Mn8InCo15Si8 (space group F-43m, #216) / r2SCAN / lattice parameter along the a axis 11.36 Å
ScZr7 (space group Immm, #71), (010)-oriented surface, 9.8 Å film / PBEsol / surface energy γ 1.91 J m-2
Mg2Cd3SSe4 (space group R3m), (11-20) surface, 4.2 Å film / HISS (remark: doubtful: it includes the strain energy of another functional's geometry) / surface energy γ 0.36 J m-2
Ti4W4C5 (space group R3m, #160), substitutional hafnium impurity at the titanium site (3-fold site), 1 in 8 / r2SCAN / lattice parameter along the a axis 6.053 Å / c-axis lattice parameter 14.80 Å / avg. dopant–NN distance (3 neighbors) 2.210 Å / lattice volume change on a per-atom basis 1.210 %
Sr2Cu3ZnSn4 (space group P-4m2, #115), neutral antisite zinc on the tin sublattice (site 3 of 3), 30-atom cell, from the pure elements / PBEsol (remark: doubtful) / formation enthalpy 0.75 eV
CdZnSiO4 (space group Cm, #8), neutral cadmium vacancy (6-fold site), 28-atom cell / r2SCAN (remark: doubtful) / net spin magnetisation per cell 2 Bohr magnetons
SrSnO3 (space group Imma, #74), substitutional sulfur impurity at the oxygen site (3-fold site), 4.17% S / HSE06 / lattice parameter along the a axis 5.712 Å / b-axis length 8.273 Å / c-axis lattice parameter 5.764 Å / avg. dopant–NN distance (2 neighbors) 2.366 Å / lattice volume change on a per-atom basis 3.196 %
MnAuO3 (space group P2_1/m, #11), neutral gold self-interstitial, 30-atom cell / r2SCAN (remark: not the ground state) / net spin magnetisation per cell 25 Bohr magnetons / largest single-site spin moment (m_max) 4.008 Bohr magnetons